First-principles data

| Crystal | System | Theory | Remark | Result |
|---|---|---|---|---|
| clean (0001) surface of ruthenium | C atom (in CH3N; bonded to 3 H and N) of the adsorbed product of the step NMe2* → NMe* + CH3* (earlier: NMe2 is adsorbed alone), θ = 0.99 nm⁻² | r2SCAN ΔSCF on r2SCAN+rVV10 geometries | its lab check passed, but had no case like this; the product may have lower forms | BE(C 1s) relative to the Fermi edge with single-line experimental calibration 285.17 eV |
| H interstitial in amorphous In-Ga-Zn-O (In:Ga:Zn = 2:3:1) | sample-averaged | HSE06 (relaxed in HSE06) | a learned potential made the glass; the activation energy is too high, to judge by measurements | effective long-range hopping barrier with the deepest site as energy zero, charge +1 1.44 eV |